{"compound": "tetragonal Fe4GaPt4", "space_group": "I4/mmm, #139", "method": "HSE06", "enthalpy of formation [eV/atom]": -0.47}
{"compound": "trigonal Bi2Lu3P", "space_group": "P-3m1, #164", "method": "SevenNet-0 (machine-learned potential)", "elastic stiffness constant C44 [GPa]": 39.23, "Poisson's ratio (Hill)": 0.340, "vL (polycrystal) [km s⁻¹]": 3.150, "S-wave velocity of the polycrystalline material [km s⁻¹]": 1.551, "ΘD (elastic) [K]": 173.6}
{"compound": "trigonal Cd4S2SeTe", "space_group": "P3m1, #156", "method": "LDA", "enthalpy of formation [eV/atom]": -0.54}
{"compound": "monoclinic NbS2Se2Sn", "space_group": "C2/m, #12", "method": "r²SCAN+D3(BJ)", "density of states N(E) averaged over approximately EF ± 0.2 eV [states/eV per atom]": 0.418}
{"compound": "tetragonal Co4Pd", "space_group": "I4/mmm, #139", "system": "+1.5% (100) biaxial strain", "method": "MEAM (force field)", "atomic volume [Å^3/atom]": 12.1}
{"compound": "monoclinic Mo2Pt2Se5Te3", "space_group": "Pm, #6", "method": "PET-OMat-S (machine-learned potential)", "remark": "doubtful: it includes the strain energy of another functional's geometry", "enthalpy of formation [eV/atom]": -0.24}
{"compound": "tetragonal BrCoLaNb2O7", "space_group": "P4/mmm, #123", "system": "+1.5% (001) biaxial strain", "method": "r2SCAN", "atomic volume [Å^3/atom]": 15.2}
{"compound": "Tl3SbBr6", "space_group": "Fm-3m", "method": "LDA", "calculated band gap Eg [eV]": 0.80}
{"compound": "cubic FeInNbRu", "space_group": "F-43m, #216", "method": "vdW-DF", "density of states N(E) averaged over approximately EF ± 0.2 eV [states/eV per atom]": 0.295, "Fermi velocity averaged over the Fermi surface [10⁵ m/s]": 1.721}
{"compound": "tetragonal AgNbSi2", "space_group": "P4/nmm, #129", "method": "HSE03+SOC", "lowest Γ-point phonon frequency excluding acoustic modes (imaginary reported as negative) [cm⁻¹]": 11.89}
{"compound": "tetragonal Ba2N2Ru", "space_group": "I4/mmm, #139", "method": "PET-OMat-S (machine-learned potential)", "polycrystalline shear modulus in the Voigt-Reuss-Hill approximation [GPa]": 23.80, "Young's modulus E in the Hill approximation [GPa]": 62.13, "elastic stiffness constant C11 [GPa]": 84.50, "elastic stiffness constant C12 [GPa]": 37.12, "elastic stiffness constant C13 [GPa]": 32.46, "elastic stiffness constant C33 [GPa]": 106.9}
{"compound": "triclinic Al5As4Ga3P4", "space_group": "P1, #1", "system": "-4.5% [100] uniaxial strain", "method": "mBEEF", "density of states N(E) averaged over approximately EF ± 0.4 eV [states/eV per atom]": 0.202}